First-principles data

We ran r2SCAN on Li2CaY3S6 [C2/m] and found that its N(E) within ~0.4 eV of EF is 0.227 states/eV per atom, its VRH shear modulus G is 40.10 GPa, its E_VRH is 98.51 GPa, its E_mix (ref. CaYS₂ and LiYS₂, both R3̄m) is -4.159 meV/atom, its Poisson's ratio (Voigt–Reuss–Hill average) is 0.228 and its longitudinal sound velocity vl (polycrystalline) is 5.809 km/s.
We ran HSE06 on a neutral In vacancy (next to 3 Ag and 6 In) in In₂Ag₃Au₃ [P3m1, #156] (vs. pure elements, 32 atoms/cell) (remark: doubtful: it includes the strain energy of another functional's geometry) and found that its formation enthalpy is -0.21 eV.
We ran PBEsol on the (101̄0) surface of Pt₂Nb₃Ti₄ [P3̄m1, #164] (7.7-Å-thick slab) and found that its vacuum work function is 3.95 eV.
When the (010) surface of La3Al3Si [Imm2] (11.0 Å film) is calculated with HSE06, the computed energy band gap is 0.00 eV.
We ran PBEsol+DMFT on the (110) surface of β-cobalt pyrophosphate (10.0-Å-thick slab) and found that its maximum dynamically screened moment of a d shell in the paramagnetic state is 2.943 Bohr magnetons and its max. instantaneous d moment is 2.955 Bohr magnetons.
When Be4Sn4P6BiSb [P1] is calculated with LAK, the computed energy band gap is 0.70 eV.
When a neutral Li-on-La antisite in LiLaC2O6 [C2/c] (40-atom cell) is calculated with PBEsol+D3(BJ), the total spin moment ms of the cell is 2 Bohr magnetons and the maximum atom-resolved spin moment is 0.228 Bohr magnetons.
We ran PBEsol on CuTa₅ [C2/m, #12] and found that its lowest zone-centre optic mode frequency (negative when imaginary) is 98.50 cm-1.